Computed values

tetragonal BIn4P5 (space group No. 119) / r2SCAN (remark: doubtful) / CBM effective mass 0.16 m_0
PbZn2O3 (space group Immm), at 2.5 GPa / PBEsol / CBM effective mass 0.92 m_0
SnF4 (space group C2/c), at 3 GPa / mBJ / CBM effective mass 0.70 m_0
tetragonal Cl4Cs2F2Pb (space group No. 139) / HSE06 / CBM effective mass 0.76 m_0
Sr4SnS5 (space group I4/m) / PBEsol (remark: doubtful) / CBM effective mass 0.44 m_0
monoclinic Mg4SeTe4Zn (space group No. 8), (001)-plane biaxial strain: +1.5% / PBEsol / CBM effective mass 0.15 m_0
MgPbMn2Te4 (space group R3m) / HSE12s (remark: not the ground state) / CBM effective mass 0.60 m_0
rhombohedral AlBiCl6 (space group No. 148) / r2SCAN / CBM effective mass 1.01 m_0
orthorhombic As2S3 (space group No. 62), fixed As2Se3 cell / LDA (VWN) / CBM effective mass 0.36 m_0
triclinic C4H20Cl6Ir2O6 (space group No. 2), +3% strain applied along the [100] axis / r2SCAN+D3(BJ) (remark: doubtful) / CBM effective mass 4.16 m_0
tetragonal F5Ta (space group No. 85), fixed VF5 cell / r2SCAN+D3(BJ) / CBM effective mass 2.79 m_0
C10H8N2S (space group P-1), at 4.5 GPa / r2SCAN+D3(BJ) / CBM effective mass 2.36 m_0
delafossite AgGaO2 (space group No. 166), +1.6% strain applied along the [0001] axis / TASK / CBM effective mass 0.37 m_0
UCdO4 (space group R-3m), +1.5% biaxial strain in the (0001) plane / r2SCAN / CBM effective mass 3.39 m_0
orthorhombic CoO3Ti (space group No. 62) / r2SCAN / CBM effective mass 1.31 m_0
rhombohedral C3H12AlN (space group No. 160) / r2SCAN+D3(BJ) / CBM effective mass 1.66 m_0
monoclinic Ba2O8Si3 (space group No. 4), +1.5% biaxial strain parallel to (001), zero out-of-plane strain / PBEsol / CBM effective mass 0.45 m_0
wurtzite-derived N2TiZn / r2SCAN / CBM effective mass 0.96 m_0
C6H6In2F2O4 (space group P-1), at 0.5 GPa / HSE06+D3 / CBM effective mass 0.92 m_0
tetragonal O4SiTi (space group No. 88), uniaxial [110] strain of +4.5%, laterally clamped / revTPSS (remark: doubtful) / CBM effective mass 3.69 m_0
monoclinic H6N4NiO4 (space group No. 12), at 4 GPa / vdW-DF-cx (remark: doubtful) / CBM effective mass 1.41 m_0
rhombohedral AlGaIn5P7 (space group No. 160), (0001)-plane biaxial strain: +1.2% / PBEsol / CBM effective mass 0.09 m_0
triclinic C14H4S12 (space group No. 2), +3% strain applied along the [010] axis / rVV10 / CBM effective mass 2.58 m_0
PbZrO3 (space group R-3c), +4.5% shear strain between [1-100] and [0001] / TASK / CBM effective mass 0.38 m_0
monoclinic C4H12CuN2O4 (space group No. 14), at 2 GPa / mTASK (remark: doubtful: the run may have ended in a false, metastable or unconverged electronic or spin state) / CBM effective mass 5.59 m_0
monoclinic O9Pb3Ti2Zr (space group No. 8) / LAK (remark: doubtful) / CBM effective mass 0.99 m_0
trigonal Al3As3InSb (space group No. 156) / r2SCAN / CBM effective mass 0.12 m_0
Ba2MoWO8 (space group I-4) / PBEsol / CBM effective mass 1.89 m_0
HgGa2SSe3 (space group P1) / TASK / CBM effective mass 0.20 m_0
cubic BeTe (space group No. 216), (111)-plane biaxial strain: -0.8% / LDA / CBM effective mass 0.35 m_0
monoclinic C4S6 (space group No. 14) / rVV10 / CBM effective mass 1.17 m_0
tetragonal Bi2Ca2CsRb (space group No. 99) / PBEsol / CBM effective mass 0.16 m_0